At the r2SCAN+rVV10 level, CsTb2Ag3Se5 [Cmcm] shows an E(VB) − E(VB−1) of 0.06 eV.

At the DFT (r2SCAN) level, AgAlP2O7 [P21/c] shows an E(VB) − E(VB−1) of 0.00 eV.

At the r2SCAN+rVV10 level, Cs2CeSc2S6 [C2/m] shows an E(VB) − E(VB−1) of 0.00 eV.

According to r2SCAN+rVV10, 3R-molybdenum ditelluride has an E(VB) − E(VB−1) of 1.05 eV.

According to DFT (r2SCAN), KSr4Sb3O12 [Im-3m] has an E(VB) − E(VB−1) of 0.00 eV.

At the r2SCAN+rVV10 level, LaAuS2 [C2/m] shows an E(VB) − E(VB−1) of 0.03 eV.

According to DFT (r2SCAN), TlSeO4 [R32] has an E(VB) − E(VB−1) of 0.39 eV.

At the r2SCAN+rVV10 level, C13H4O2S5 [P-1] shows an E(VB) − E(VB−1) of 0.28 eV.

According to r2SCAN+rVV10, C32H34N4O6 [P-1] has an E(VB) − E(VB−1) of 0.01 eV.

At the r2SCAN+rVV10 level, C4H2N2O4 [P212121] shows an E(VB) − E(VB−1) of 0.00 eV.

At the r2SCAN+rVV10 level, Cu2WTe4 [I-42m] shows an E(VB) − E(VB−1) of 0.00 eV.

At the r2SCAN+rVV10 level, Cs3Rb2NaCl6 [C2/m] shows an E(VB) − E(VB−1) of 0.00 eV.

At the r2SCAN+rVV10 level, YBr2F [P63/mmc] shows an E(VB) − E(VB−1) of 0.05 eV.

At the r2SCAN+rVV10 level, Rb3CeBi3S8 [R-3m] shows an E(VB) − E(VB−1) of 0.00 eV.

At the r2SCAN+rVV10 level, Ba2Se3 [C2/m] shows an E(VB) − E(VB−1) of 0.42 eV.

At the DFT (r2SCAN) level, LiMg2ReH6 [R-3m] shows an E(VB) − E(VB−1) of 0.04 eV.